Computed values

compound	symmetry	system	measured	functional	remark	result
ordered W0.5Mo0.5O3	No. 31	two-dimensional crystal, 3-layer-thick film	-	r2SCAN0	doubtful	IP 9.85 eV
AuCuSn2	No. 164	(10-10) slab, film thickness 14.7 Å	-	DFT (PBEsol)	-	specific surface energy 0.83 J/m2
Co3Ge2SeS	No. 160	-	-	DFT (PBEsol)	-	near-Fermi-level density of states (DOS, window half-width ≈ 0.4 eV) 0.608 states/eV per atom
PbAs2O6	P-31m	-	density 6.42 g/cm³ (288 K), a = 4.87, c = 5.49 Å (PbSb2O6 type)	DFT (PBEsol)	-	density ρ 6.538 g/cm³; mean NN distance 1.932 Å; a-axis length 4.925 Å; unit cell dimension c 5.478 Å; average distance from As to its 6 nearest neighbors 1.857 Å
NiFe	P-6m2	-	-	r2SCAN+rVV10	-	theoretical band gap 0.00 eV
W3Re	No. 166	(0001) slab, film thickness 3.6 Å	bulk W3Re (A15, Pm-3n): band gap 0 eV (a metal, no gap)	DFT (r2SCAN)	-	theoretical band gap 0.00 eV
In2AlN3	Cmc21	(100) surface, 5.1 Å film	-	DFT (PBEsol)	-	mean NN distance 1.966 Å; separation of the film's two opposite outermost atomic planes 3.207 Å; min. internuclear distance 1.909 Å
BeTe	F-43m	(110) surface, 11.9 Å film	-	DFT (LDA)	doubtful: it includes the strain energy of another functional's geometry	specific surface energy 0.72 J/m2
CoNiSi4	No. 123	-	-	PW91	-	near-Fermi-level density of states (DOS, window half-width ≈ 0.2 eV) 0.180 states/eV per atom
Au6AsPS6	No. 146	-	-	PET-MAD-S 1.6 (machine-learned potential)	-	volume per atom 22.1 Å³/atom
GeS2O6	No. 14	-	-	DFT (r2SCAN)	-	electron band mass 0.64 m_e
InGa4Al3Sb8	Pm	-	-	PET-OMat-S (machine-learned potential)	-	volume per atom 30.9 Å³/atom
Ni (nickel)	-	Co substitutional (Co_Ni), 1 out of 27	-	MACE-MPA-0 (machine-learned potential)	-	ΔE_sub -0.01 eV
PdNiGeSi	Pmc21	-	-	DFT (PBE)	-	a-axis length 3.467 Å; length of lattice vector b 6.057 Å; unit cell dimension c 5.484 Å; density ρ 7.665 g/cm³; mean NN distance 2.375 Å; min. internuclear distance 2.357 Å
WSiC2	No. 156	neutral C on the W site (C_W) (site 2 of 2), 32 atoms per supercell	-	DFT (PBEsol)	-	near-Fermi-level density of states (DOS, window half-width ≈ 0.4 eV) 0.300 states/eV per atom
Al2CO (aluminum monoxycarbide)	No. 187	(11-20) slab, film thickness 6.9 Å	-	MACE-MPA-0 (machine-learned potential)	-	specific surface energy 1.28 J/m2